Simulation summary

RhTa₅ in Cmmm, neutral point defect V_Ta (next to 4 Rh and 4 Ta), 36-atom cell by HSE06 => density of electronic states g(E) within roughly 0.4 eV on either side of the Fermi level 0.690 states/eV per atom
BaPd6Ge4 in P-6m2, Ga substituting for Ge (9-fold site), 1 in 12 by r2SCAN => density of electronic states g(E) within roughly 0.4 eV on either side of the Fermi level 0.394 states/eV per atom
SnPb₂SSe₂ in Imm2, (100) surface, 4.2 Å film by HSE06 => calculated minimum direct band gap 2.192 eV
Ta3TiC2Sn2 in P3m1, (11-20) surface, 8.0 Å film by PET-OMat-S (machine-learned potential) => surface energy 1.91 J/m²